{"formula": "loss of one I atom from adsorbed CH3CH2I to the Mo(110) surface, leaving C2H5* and I*, at a CH2CHCHCH2 precoverage of 1.8 per nm²", "case": "periodic surface cell of 1.12 square nanometres", "xc": "rev-vdW-DF2", "remark": "the layer has a lower arrangement that the search missed; the saddle is mainly another motion than the bond's breaking; further bonds break past the saddle", "transition-state C–I bond length for the bond being broken [Å]": 2.43, "magnitude of the imaginary vibrational wavenumber at the saddle point, slab kept rigid [1/cm]": 170, "q_ads(TS), net Bader charge [e]": -0.30, "ΔE_ZPE‡ for the forward reaction [eV]": -0.04}